formula & symmetry & functional & remark & result \\
\hline
zinc-blende AlP & #216 & DFT-PBEsol & - & highest Gamma-point phonon wavenumber of the calculated cell 433.9 cm⁻¹ \\
B1 PbSe & - & r²SCAN+rVV10 & - & highest Gamma-point phonon wavenumber of the calculated cell 88.58 cm⁻¹ \\
CuAu-ordered GaAs0.5P0.5 & - & SevenNet-l3i5 (machine-learned potential) & - & highest Gamma-point phonon wavenumber of the calculated cell 318.6 cm⁻¹; alloy formation enthalpy from the F-43m parent compounds GaAs and GaP 0.048 meV atom⁻¹ \\
zinc-blende InSb & #216 & PBE+D4 & doubtful & highest Gamma-point phonon wavenumber of the calculated cell 170.0 cm⁻¹ \\